Computed values

BaCsO20Rb5Si8 (Pm, No. 6), temperature: 300 by HSE06 -> lattice part of the thermal conductivity parallel to c at 300 K (Boltzmann transport theory, HSE06 hybrid DFT) 0.43 W/m-K
V3Zn2N (P4132) by r²SCAN -> formation enthalpy -0.65 eV per atom
InNTi2 (P6_3/mmc, No. 194) by r²SCAN -> formation enthalpy -1.21 eV per atom
CrMoN4 (Pmmn, No. 59) by r²SCAN -> B0 342 GPa
CaNa2Nb4O8 (Cmce, No. 64) by the Bethe-Salpeter equation (on r2SCAN's bands, from G0W0's gap), with any spin-orbit correction -> spin-orbit-corrected transition energy of the lowest dipole-allowed exciton 2.14 eV
SrPb4Se5 (R-3m) by r2SCAN+rVV10 -> formation enthalpy -1.00 eV per atom
scandium monocarbide (ScC) (P-62m, No. 189) by r²SCAN -> logarithmic average phonon frequency ω_log in r2SCAN 38.5 meV, intrinsic London penetration depth calculated with r²SCAN 117 nm, intrinsic coherence length ξ0 from r²SCAN 1020 nm, r2SCAN product λ⟨ω²⟩ of EPC constant and mean square phonon frequency 702 meV²
H4N4TcV (Pmma, No. 51) by r2SCAN+rVV10 -> computed E_gap 1.25 eV